Al(N(CH3)2)3 adsorbed on Al-terminated RuAl(100) precovered with 5.0 Cl per nm², lateral cell area: 1.61 nm² by RPBE//rev-vdW-DF2 (remark: the same calculation in rev-vdW-DF2 missed its lab check on clean surfaces; it binds differently on the clean surface) → ΔΔE_ads vs. clean surface (positive = weaker binding) 0.04 eV
rutile magnesium difluoride, Ni interstitial defect by r2SCAN → nearest-neighbour Ni–F distance, charge state -1 2.15 Å, nearest-neighbour Ni–F distance, charge state -2 2.09 Å
zinc-blende ZnS(110) with 1 H2S per top Zn (⅓ dissociated into SH and H), O atom (in OH; bonded to H, and to S of the surface; accepting an H bond from S, donating an H bond to S) of reacted atomic O (turned into OH (with H from the slab, on S)), adsorption density 0.82 nm⁻² by r2SCAN on r2SCAN+rVV10 geometries (remark: the surface is metastable, as it has a lower form; other products may be lower) → ground-state partial charge on O from Bader analysis -1.20 e
diamond cubic elemental silicon, Pt at a substitutional site neighboring Zn at a substitutional site, charge -1, spin 1/2, about Cs symmetry, nucleus: Si with 1 Pt at 2.34 Å and 3 Si at 2.35 to 2.36 Å, 2.34 Å from the atom with the most spin by HSE06 (remark: sensitive to the k-mesh) → site spin magnetisation (Voronoi-cell integration) 0.191 electrons, site-projected net spin of s character (PAW sphere) 0.012 electrons, spin-up minus spin-down p occupation in the atom's PAW sphere 0.068 electrons
alpha-Ga2O3 (space group R-3c), P on O's site, charge +5, P relaxed off the site, like an interstitial beside a vacancy, no free-carrier scattering, 1e20 defects/cm³, 300 K, relaxation-time approximation by PBEsol (partly with r2SCAN force constants) + T-matrix and Boltzmann transport (remark: the same calculation in r2SCAN missed its lab check on dopants that give free carriers; the defect's scattering is probably a little low) → phonon frequency f_50 at 50% of the accumulated κph 2.0 THz, Λph at 50% cumulative κph 47 nm
O vacancy near the interface of an amorphous Al2O3 layer on a MoS2 monolayer, depth 6.3 Å in a-Al2O3 from interface 2, 3-fold Al-coordinated site, EF = EV(1L-MoS2), O2 molecule as reference by HISS (remark: one site in one model; includes a wider rearrangement of the stack; not converged with the cell's size; a lower structure may be missing; not checked against measurements) → E_f (q = +2) -1.52 eV
amorphous phase of In-Ga-Zn-O with 3:1:1 cation stoichiometry, O atom (bonded to 2 In and 2 Zn; 3.38 Å from the defect) at an O vacancy with one H 3.9 Å away (charge -1; as H on metal; the missing O was bonded to 2 In and 1 Zn; the metals nearest to the vacant site are Ga at 1.1 Å, Zn at 1.8 Å, Zn at 2.0 Å, In at 3.3 Å and Zn at 3.4 Å) by r2SCAN (remark: such values missed their lab check; a learned potential made the glass; it may ionize in a larger cell; metals trap two of the electrons, and in HSE06 such forms are almost never as stable as charge +1) → ¹⁷O quadrupolar coupling constant C_Q 2.58 MHz, EFG tensor asymmetry 0.60
gas-phase dissociative ionization e⁻ + YCl2(NEt2) → YCl(NEt2) + Cl⁺ + 2 e⁻ by ωB97M-V//ωB97X-D3(BJ) (remark: not checked against measurements) → thermochemical onset at 0 K 18.44 eV
Ti2CN (space group I41/amd), Sb on C's site, an ordered alloy by RPBE on r2SCAN geometries (remark: not checked against measurements) → Sb impurity formation energy, referenced to bulk Sb and diamond 8.05 eV
diamond-cubic germanium (space group Fd-3m), Cd at a substitutional site, at the measured lattice, charge 0, spin 1, about C3v symmetry, nucleus: Ge with 3 Ge at 2.43 Å and 1 Cd at 2.51 Å, 4.17 Å from the atom with the most spin by DD-PBE0 on HSE06 geometries (remark: probably depends on the cell's size; sensitive to the k-mesh) → site spin magnetisation (Voronoi-cell integration) 0.010 electrons
near-interfacial silicon vacancy in a SiO2/Si0.75Ge0.25 heterostructure ((110) orientation, Si0.75Ge0.25 strained in plane to match silicon), Si0.75Ge0.25 side of interface 2, d = 8.5 Å, NN = 1 Ge + 3 Si by HSE06 (remark: one site in one model) → net spin polarization N↑ − N↓ in charge state -1 1 μ_B, minimum Si-Ge distance across the vacancy (q = -1) 2.74 Å, max. Hirshfeld spin per atom (Si, q = -1) 0.24 μ_B
monoclinic ZrO2 (space group P21/c), Ge on Zr's site next to Nb on Zr's site, charge 0, spin 1/2, about C1 symmetry, nucleus: O with 3 Zr at 2.10 to 2.22 Å, 2.42 Å from the atom with the most spin by r2SCAN on HSE06 geometries (remark: this charge is never the stable one) → ¹⁷O NQCC -1.06 MHz, site spin magnetisation (Voronoi-cell integration) 0.065 electrons